DFT results

## the gas-phase dissociation TaFCl2⁺ → TaFCl⁺ + Cl
ωB97M-V//ωB97X-D3(BJ) results
remark: not checked against measurements
E$_{diss}$ at 0 K: 5.01 eV

## near-interfacial V_O in an amorphous HfO$_2$/In$_3$GaZn$_2$O$_8$ bilayer, both layers amorphous, 1.4 Å into the amorphous HfO2 from interface 2, total charge 0, reaction: the O vacancy + H2 → 2 H on its cations
r2SCAN meta-GGA results
remark: one path at one site in one model; the H2 is bound to the site; the start is hardly a minimum; not checked against measurements
forward activation energy: 0.02 eV
reaction energy: -1.24 eV

## Si–H cleavage of SiHF$_2$-H by F⁻ (in water), 3 further explicit waters, etchant at 1 mol/L, associative path
ωB97M-V/SMD//B3LYP-D4 results
remark: this method missed its lab check
ΔE‡_elec(gas) contribution to ΔG‡ (25 °C): 169.5 kJ/mol
continuum solvation contribution to the Gibbs energy of activation at 25 °C: -78.9 kJ/mol
ZPE correction to the activation free energy at 25 °C: -6.3 kJ/mol
thermal enthalpy component of the free energy barrier at 25 °C: -8.4 kJ/mol
-TΔS term in the Gibbs free energy barrier at 25 °C: 18.8 kJ/mol

## amorphous InGaZnO_x (In/Ga/Zn molar ratio 2/1/1), O atom (neighbours Ga at 1.84 Å (which has 4 O), Zn at 2.01 Å (4 O), In at 2.10 Å (5 O); 2.46 Å from the defect) at an O vacancy (charge +2; the missing O was bonded to 2 In and 1 Zn; nearest metals In at 2.2 Å, Zn at 2.4 Å, In at 2.4 Å, In at 3.1 Å and Zn at 3.2 Å)
r2SCAN meta-GGA results
remark: not checked against measurements; a learned potential made the glass; without the cell's charged background, about 0.2 eV higher per unit of positive charge; with the core hole its sign may differ
initial-state contribution to the O 1s binding energy shift from the average over O atoms in the defect-free film: 0.17 eV
O 1s binding energy shift without final-state effects, relative to the same atom in the absence of the defect: 0.46 eV